Task: estimate the DD-RSH-CAM with spin-orbit coupling result for BiAuO2 (space group P2_1/m).
Answer: computed DD-RSH-CAM minimum direct gap minus fundamental gap 0.61 eV

Task: estimate the DFT (r2SCAN) result for Zr4BN (space group P2/m).
Answer: theoretical density 6.14 g/cm³, energy relative to competing phases 88 meV atom⁻¹, atomization energy per atom 6.49 eV per atom and Fermi-level density of states 0.55 per eV per atom

Q: What does r2SCAN+rVV10 give for CdZn3Se4(230) (space group Pmn2_1)?
A: The surface energy is 0.48 J/m2.

Task: estimate the DFT (r2SCAN) result for Be_i in HfZr4N5 (space group I4/m) (remark: with one N atom pushed out of its site).
Answer: relaxation volume of one Be interstitial 15.9 Å3

Q: What does DFT (r2SCAN) give for Ta2WRu (space group Fm-3m)?
A: The magnetization M is 0.00 Bohr magnetons per atom.

Task: estimate the DFT (r2SCAN) result for MgPdSn(331) (space group F-43m).
Answer: surface energy 1.00 J/m2

Task: estimate the DFT (r2SCAN) result for Mn2Os7 (space group P-3m1).
Answer: bulk modulus B 314 GPa

Q: What does DFT (r2SCAN) give for Co3Ir5(221) (space group C2/c)?
A: The workfunction is 5.14 eV.

Q: What does r2SCAN+rVV10 give for BiAsTe3 (space group R3m)?
A: The theoretical density is 7.00 g/cm³, the energy relative to competing phases is 29 meV atom⁻¹ and the atomization energy per atom is 2.71 eV per atom.

Task: estimate the DFT (r2SCAN) result for Y2Sc3Pd4Si6(012) (space group Immm).
Answer: surface energy 1.40 J/m2

Task: estimate the r2SCAN+rVV10 result for Lu2CTe (space group P6_3/mmc).
Answer: theoretical density 9.99 g/cm³, energy relative to competing phases -120 meV atom⁻¹, atomization energy per atom 5.94 eV per atom and Fermi-level density of states 0.12 per eV per atom

Task: estimate the hybrid DFT (HSE06) result for NaZn2GaTe4 (space group I-42m).
Answer: computed band gap Eg 1.98 eV

Task: estimate the DFT (r2SCAN) result for YAg6Zn6 (space group Immm).
Answer: theoretical density 8.70 g/cm³, energy relative to competing phases 4 meV atom⁻¹, atomization energy per atom 2.49 eV per atom and Fermi-level density of states 0.35 per eV per atom

Q: What does r2SCAN+U give for CrVW2O8 (space group C2/m)?
A: The maximum local magnetic moment is 2.48 μ_B, the magnetization is 0.63 T and the FM stabilisation energy against the most favourable competing order is 6 meV per magnetic atom.

Q: What does r2SCAN+rVV10 give for Fe6Co (space group R-3m)?
A: The bulk modulus B is 193 GPa.

Task: estimate the derived from HSE06, and from the study of self-trapping (r2SCAN, with the carrier's self-interaction removed), with any spin-orbit correction result for RbTl3(IO3)6 (space group P-1).
Answer: computed conduction band minimum relative to the small hole polaron level, with any spin-orbit correction to Eg 1.30 eV